TiCoBi [F-43m]
functional: DFT (LDA)
mean electron mass: 2.02 electron masses

AgCuN$_2$C$_2$O$_2$ [No. 2], P$\bar{1}$ atomic arrangement with 100% mixed pairs
functional: r²SCAN+D3(BJ)
mean electron mass: 1.52 electron masses

C$_8$H$_{26}$Al$_2$N$_4$ [No. 2], at p = 3 GPa
functional: r²SCAN+D3(BJ)
mean electron mass: 1.23 electron masses

RuN$_3$O$_3$Br [No. 186], using the FeN$_3$O$_3$Br cell parameters
functional: HISS
remark: doubtful
mean electron mass: 9.27 electron masses

calcium lanthanum oxide CaLa$_2$O$_4$ [No. 227]
functional: r²SCAN-L
mean electron mass: 0.93 electron masses

Al5PAs3Sb [C222], C2 order with 40% unlike pairs
functional: mBJ
mean electron mass: 0.33 electron masses

BiNO$_2$F$_6$ [No. 65]
functional: r²SCAN+D3(BJ)
mean electron mass: 0.92 electron masses

alpha-boric oxide [No. 152], under uniaxial strain of -1.5% in the [0001] direction
functional: DFT-PBEsol
mean electron mass: 1.64 electron masses

ordered MgSb$_{0.5}$P$_{1.5}$ [No. 36]
functional: DFT-r2SCAN
mean electron mass: 0.42 electron masses

C10H18Br2N4Te2Sn [P-1]
functional: rVV10
mean electron mass: 1.95 electron masses

C$_8$H$_6$I$_4$ [No. 2], at p = 6 GPa
functional: rVV10
mean electron mass: 2.38 electron masses

Si3C4 [C2/m]
functional: GFN1-xTB (tight binding)
mean electron mass: 0.65 electron masses

calcium cadmium sulfide CaCd$_2$S$_3$ [No. 12], using the CaMg$_2$S$_3$ cell parameters
functional: HLE16
mean electron mass: 0.51 electron masses

Se (elemental selenium) [No. 15], (001) biaxial strain, ε = +1%
functional: r²SCAN+D3(BJ)
mean electron mass: 0.78 electron masses

HfSnS2Se2 [P-3m1]
functional: rev-vdW-DF2
mean electron mass: 0.45 electron masses

ordered In$_{0.5}$Ga$_{0.5}$N [No. 164]
functional: DFT-HSE06
mean electron mass: 0.13 electron masses